DFT results

- a free-standing (110) film of 8 cation layers cut from polar orthorhombic (Pca21) HfO2, polar axis c, with 3 × (O replaced by 2 F) on each face per 36 Å² cell: r2SCAN+rVV10 (remark: not checked against measurements; it may have no barrier to the lower form; only metastable) relative polar displacement (film center/bulk, along P_bulk) 90 %, size of the in-plane polar shift between the cation and anion sublattices in the middle of the film 0.257 Å, abs. OOP polar displacement, cations vs. anions, film center 0.000 Å
- slab model of the orthorhombic Pca21 ZrO2 (011) surface (free-standing, 8 cation layers), polar axis c, 1×2 cell, with 1 × (F⁻ added on the positive face and O replaced by F on the negative face) per 76 Å² cell: r2SCAN+rVV10 (remark: not checked against measurements; it may have no barrier to the lower form; only metastable) relative polar displacement (film center/bulk, along P_bulk) 57 %, size of the in-plane polar shift between the cation and anion sublattices in the middle of the film 0.100 Å, surface-normal component of the polar displacement at mid-thickness (cations vs. anions, toward the positive face) 0.134 Å